compound & symmetry & system & method & ΔE$_{f}$ [eV atom⁻¹] & expt. \\
\hline
TlZn$_{7}$Sc$_{15}$HfO$_{32}$ & Cm, #8 & - & r2SCANh & -3.17 & - \\
ScZr3C3 & P2/m & - & r2SCAN+rVV10 & -0.89 & - \\
CsCu5AuP2 & P4/mmm & - & DFT-r2SCAN & -0.16 & - \\
Y$_{3}$Hg$_{2}$Ga$_{4}$Ge$_{2}$ & P-3m1, #164 & - & DFT-r2SCAN & -0.51 & - \\
Bi$_{8}$Ti$_{16}$O$_{43}$ & P1, #1 & - & DFT-r2SCAN & -2.75 & - \\
BiSbS$_{3}$ & Pnma, #62 & - & r2SCAN+rVV10 & -0.39 & - \\
Gd$_{2}$IrTe & Pnma, #62 & - & r2SCAN+rVV10 & -1.20 & - \\
Mo2O5(TeO3) & P-1 & - & r2SCAN+rVV10 & -1.76 & - \\
Ba$_{2}$AgBiO$_{6}$ & Fm-3m, #225 & - & DFT-r2SCAN & -1.65 & - \\
Bi3In5O12 & Ia-3d & - & r2SCANh & -1.50 & - \\
RbScTe$_{2}$O$_{8}$ & P2/c, #13 & - & r2SCAN+rVV10 & -1.78 & - \\
Th3As & Pbcm & no spin & DFT-r2SCAN & -0.70 & - \\
KTh$_{2}$Te$_{2}$Se & P-3m1, #164 & - & DFT-r2SCAN & -1.57 & - \\
CoTa$_{3}$S$_{6}$ & P6$_{3}$22, #182 & - & DFT-r2SCAN & -1.16 & - \\
BaSr$_{4}$O$_{5}$ & R-3m, #166 & - & DFT-r2SCAN & -2.90 & - \\
Ta$_{2}$Mo$_{3}$Ni$_{7}$P$_{11}$S$_{2}$ & P3m1, #156 & - & DFT-r2SCAN & -0.67 & - \\
B$_{7}$AsP$_{6}$ & P3m1, #156 & - & DFT-r2SCAN & -0.41 & - \\
AuAl & P21/m & - & DFT (LDA) & -0.41 & AuAl (β): formation enthalpy = -77.4 kJ/mol \\
PdAu$_{6}$In & I4/mmm, #139 & - & DFT-r2SCAN & -0.16 & - \\
Si$_{4}$O$_{7}$Te & P-62c, #190 & - & DFT-r2SCAN & -2.59 & - \\
ZrSn$_{2}$N$_{4}$ & Imma, #74 & - & r2SCAN+rVV10 & -0.56 & - \\
Sr2TaO3N & Imm2 & - & DFT-r2SCAN & -2.75 & - \\
ReIrAl$_{3}$ & P3m1, #156 & - & DFT-r2SCAN & -0.35 & - \\
Mg$_{2}$IrGe & P6$_{3}$/mmc, #194 & - & DFT-r2SCAN & -0.53 & - \\